Calculated properties

* Ba4GeSb in C2/c: HSE06 hybrid DFT theoretical band gap 0.0 eV
* Li5SiP3 in Cc: HSE06 hybrid DFT theoretical band gap 2.0 eV